DFT results

When a neutral In-on-As antisite in InGa2N2As (P3m1) (24-atom cell, from the pure elements) is calculated with optB88-vdW (remark: doubtful: it includes the strain energy of another functional's geometry), the formation energy is 1.45 eV.